Calculated properties

When AlInMgO₄ in No. 160 is calculated with GW (G0W0@r2SCAN), the computed smallest direct gap is 5.007 eV.

When RuPdCaSi₂ in No. 22 is calculated with HSE06, the volume is 17 Å³/atom.

When BiCaF₅ in No. 15 is calculated with PBEsol, the computed band gap is 4.6 eV.

When Pb₃CdSe₃Te in No. 160 is calculated with SevenNet-l3i5 (machine-learned potential), the volume is 35 Å³/atom.